First-principles data

Crystal  System  Functional  Remark  Result
otherwise H-covered 4H-SiC(11-20)  reaction H2O(g) → OH* + H* (dissociative adsorption; OH goes to the Si atom and H to the C atom) at two bonded surface atoms (bare Si and bare C), 1.07 nm² cell  transition-state theory on RPBE//r2SCAN+rVV10  r2SCAN+rVV10 missed its lab check on barriers  log rate (base 10, s⁻¹ per free site) with the gas at 1 Torr as the initial state, at 1350 °C 3.1; log rate (base 10, s⁻¹ per free site) with the gas at 1 Torr as the initial state, at 1600 °C 3.1
clean Al0.5Ga0.5As(110)  reaction AsH3(g) → AsH2* + H* (dissociative adsorption; AsH2 goes to the Ga atom and H to the As atom) at two bonded surface atoms (bare Ga and bare As), 1.36 nm² cell  transition-state theory on HSE06-D3(BJ)//r2SCAN+rVV10  r2SCAN+rVV10 missed its lab check on barriers; one random arrangement of the alloy  log rate (base 10, s⁻¹ per free site) with the gas at 1 Torr as the initial state, at 400 °C -0.7; log rate (base 10, s⁻¹ per free site) with the gas at 1 Torr as the initial state, at 550 °C 0.0; log rate (base 10, s⁻¹ per free site) with the gas at 1 Torr as the initial state, at 700 °C 0.5; log10[k(400 °C)/s⁻¹], starting from the adsorbed state 3.7; log10[k(550 °C)/s⁻¹], starting from the adsorbed state 5.3; log10[k(700 °C)/s⁻¹], starting from the adsorbed state 6.4
H-terminated Si(001)-(2×1) except at the reaction site  reaction GeCl4(g) → GeCl3* + Cl* (dissociative adsorption) at the two atoms of one dimer (bare Si and bare Si), 2.36 nm² cell  transition-state theory on RPBE//r2SCAN+rVV10  r2SCAN+rVV10 missed its lab check on barriers  log rate (base 10, s⁻¹ per free site) with the gas at 1 Torr as the initial state, at 400 °C -2.9; log rate (base 10, s⁻¹ per free site) with the gas at 1 Torr as the initial state, at 600 °C -1.8; log rate (base 10, s⁻¹ per free site) with the gas at 1 Torr as the initial state, at 800 °C -1.1; log rate (base 10, s⁻¹ per free site) with the gas at 1 Torr as the initial state, at 1000 °C -0.6
silanol-terminated SiO2(101) in the α-cristobalite structure, αOH = 4.9 OH/nm² (single silanols only)  reaction O-AlMe2* + O3 → O-AlMe(CH2-OOOH)* (oxidant's insertion; following O-H* + AlMe3 → O-AlMe2* + CH4; the grafted Al is bonded to one O and one OH of the surface), 1.63 nm² cell  transition-state theory on HSE06-D3(BJ)//r2SCAN+rVV10  not checked against measurements; a lower path may exist; one determinant describes ozone poorly  log rate (base 10, s⁻¹ per free site) with the gas at 1 Torr as the initial state, at 100 °C -2.6; log rate (base 10, s⁻¹ per free site) with the gas at 1 Torr as the initial state, at 200 °C -1.6; log rate (base 10, s⁻¹ per free site) with the gas at 1 Torr as the initial state, at 300 °C -1.0; log rate (base 10, s⁻¹ per free site) with the gas at 1 Torr as the initial state, at 400 °C -0.5; log10[k(100 °C)/s⁻¹], starting from the adsorbed state 5.1; log10[k(200 °C)/s⁻¹], starting from the adsorbed state 6.5
GaN(0001) with H background coverage around the reaction site  reaction GaCl(g) + NH2* → NH(GaHCl)* (insertion in a surface bond) at a surface Ga atom, H on three top atoms in four, a neighbouring Ga bears H, 1.05 nm² cell  transition-state theory on r2SCAN+rVV10  not checked against measurements; the surface rearranged as it relaxed  log rate (base 10, s⁻¹ per free site) with the gas at 1 Torr as the initial state, at 900 °C -0.6; log rate (base 10, s⁻¹ per free site) with the gas at 1 Torr as the initial state, at 1100 °C -0.1; log10[k(700 °C)/s⁻¹], starting from the adsorbed state -1.3; log10[k(900 °C)/s⁻¹], starting from the adsorbed state 1.2; log10[k(1100 °C)/s⁻¹], starting from the adsorbed state 3.0
Si0.5Ge0.5(100) with each Si–Ge dimer capped by OH at Si and H at Ge, alternating sides along the row  etch step (*Ge)(*GeH)(*Si)Si(OH) + H2O(g) → (*GeH)(*Si)Si(OH)2 + *GeH (H2O breaking the Si-Ge back bond), at the Si that starts bonded to O at 1.66, Si at 2.36, Ge at 2.39 and Ge at 2.47 Å, whose 2.39 Å bond breaks, 1.22 nm² cell  transition-state theory on RPBE//r2SCAN+rVV10  r2SCAN+rVV10 missed its lab check on barriers; one random arrangement of the alloy  log10 of the rate of passage through the TS in s⁻¹ per free site from the gas-phase reactant at 1 Torr and 25 °C -22.6; log10 of the rate of passage through the TS in s⁻¹ per free site from the gas-phase reactant at 1 Torr and 250 °C -12.4; log10 of the rate of passage through the TS in s⁻¹ per free site from the gas-phase reactant at 1 Torr and 600 °C -6.9; log base 10 of the per-second reaction rate constant of the adsorbed species at 25 °C -15.1; log base 10 of the per-second reaction rate constant of the adsorbed species at 250 °C -3.5
bare InAs(111)B-(2×2)  reaction H2S(g) → SH* + H* (dissociative adsorption) at two atoms of one trimer (bare As and bare As), 1.92 nm² cell  transition-state theory on rev-vdW-DF2//r2SCAN+rVV10  r2SCAN+rVV10 missed its lab check on barriers  log rate (base 10, s⁻¹ per free site) with the gas at 1 Torr as the initial state, at 400 °C -6.8; log rate (base 10, s⁻¹ per free site) with the gas at 1 Torr as the initial state, at 550 °C -5.0; log rate (base 10, s⁻¹ per free site) with the gas at 1 Torr as the initial state, at 700 °C -3.7
NH2/NH-terminated β-Si3N4(0001) (6.0 NH2 nm⁻², 6.0 NH nm⁻²)  reaction N-Hf(NMe2)3* + NH3 → N-Hf(NH2)(NMe2)2* + HNMe2 (co-reactant's ligand exchange; following N-H* + Hf(NMe2)4 → N-Hf(NMe2)3* + HNMe2; the grafted Hf is bonded to one NH and one NH2 of the surface), 1.50 nm² cell  transition-state theory on r2SCAN+rVV10  this method missed its lab check on barriers  log rate (base 10, s⁻¹ per free site) with the gas at 1 Torr as the initial state, at 100 °C 0.1; log rate (base 10, s⁻¹ per free site) with the gas at 1 Torr as the initial state, at 200 °C 0.5; log rate (base 10, s⁻¹ per free site) with the gas at 1 Torr as the initial state, at 300 °C 0.8; log rate (base 10, s⁻¹ per free site) with the gas at 1 Torr as the initial state, at 400 °C 1.0; log10[k(100 °C)/s⁻¹], starting from the adsorbed state 2.1; log10[k(200 °C)/s⁻¹], starting from the adsorbed state 4.4
bare Si(001)-2×1 surface  reaction GeH4(g) → GeH3* + H* (dissociative adsorption; GeH3 goes to the Si atom and H to the As atom) at the two atoms of one dimer (bare Si and bare As), 2.36 nm² cell  transition-state theory on rev-vdW-DF2//r2SCAN+rVV10  r2SCAN+rVV10 missed its lab check on barriers; a lower path may exist  log rate (base 10, s⁻¹ per free site) with the gas at 1 Torr as the initial state, at 400 °C -1.1; log rate (base 10, s⁻¹ per free site) with the gas at 1 Torr as the initial state, at 600 °C 0.0; log rate (base 10, s⁻¹ per free site) with the gas at 1 Torr as the initial state, at 800 °C 0.7; log rate (base 10, s⁻¹ per free site) with the gas at 1 Torr as the initial state, at 1000 °C 1.3
Cl-terminated Ge(001)-(2×1)  reaction GeH4(g) + Cl* → H* + GeH3Cl(g) (exchange with a surface group; the two bonds swap partners) at a surface Ge atom, 2.56 nm² cell  transition-state theory on ωB97M-V//r2SCAN+rVV10  not checked against measurements  log rate (base 10, s⁻¹ per free site) with the gas at 1 Torr as the initial state, at 300 °C -7.2; log rate (base 10, s⁻¹ per free site) with the gas at 1 Torr as the initial state, at 400 °C -5.7; log rate (base 10, s⁻¹ per free site) with the gas at 1 Torr as the initial state, at 500 °C -4.5
amorphous InGaZnO4 surface with an OH density of 6.9 nm⁻²  reaction O-GaMe2* + H2O → O-GaMe(OH)* + CH4 (co-reactant's ligand exchange; following O-H* + GaMe3 → O-GaMe2* + CH4; the grafted Ga is bonded to two O of the surface), 1.16 nm² cell  transition-state theory on rev-vdW-DF2//r2SCAN+rVV10  r2SCAN+rVV10 missed its lab check on barriers; a lower path may exist; one patch of a glass that a learned potential made; other bonds change too; the barrier may be largely the molecule's release from another site  log rate (base 10, s⁻¹ per free site) with the gas at 1 Torr as the initial state, at 100 °C -5.3; log rate (base 10, s⁻¹ per free site) with the gas at 1 Torr as the initial state, at 200 °C -3.9; log rate (base 10, s⁻¹ per free site) with the gas at 1 Torr as the initial state, at 300 °C -2.9; log rate (base 10, s⁻¹ per free site) with the gas at 1 Torr as the initial state, at 400 °C -2.2; log10[k(100 °C)/s⁻¹], starting from the adsorbed state -4.9; log10[k(200 °C)/s⁻¹], starting from the adsorbed state -1.2